DFT (r2SCAN) predicts that La2CuGe2 (C2/m) has an average Bader volume per La atom of 24.3 Å³, an average Bader volume per Cu atom of 18.4 Å³ and an average Bader volume per Ge atom of 26.2 Å³.
r²SCAN+rVV10 predicts that C28H28N4O2S2 (P-1) has a number of 2p electrons per carbon atom in filled states of 2.8, a band center ε_2p − E_VBM of occupied C states of -4.99 eV, a number of 1s electrons per hydrogen atom in filled states of 0.7, a band center ε_1s − E_VBM of occupied H states of -5.94 eV, a number of 2p electrons per oxygen atom in filled states of 4.0 and a band center ε_2p − E_VBM of occupied O states of -5.07 eV.
r²SCAN+rVV10 gives Na3AcBi2S6 (C2/m) an average Bader volume per Na atom of 9.5 Å³, an average Bader volume per Bi atom of 21.9 Å³, an average Bader volume per Ac atom of 24.3 Å³ and an average Bader volume per S atom of 33.1 Å³.
DFT (r2SCAN) predicts that Ba3Sr4(BO3)3F5 (P63mc) has an EFG tensor eigenvalue V_zz for Ba of 9.34 ×10²¹ V/m², a Ba quadrupolar asymmetry parameter η_Q of 0.12, a magnitude of the Ba quadrupole coupling constant of 53.3 MHz, a highest Ba NQR frequency of 26.7 MHz, an EFG tensor eigenvalue V_zz for B of 2.59 ×10²¹ V/m² and a B quadrupolar asymmetry parameter η_Q of 0.03.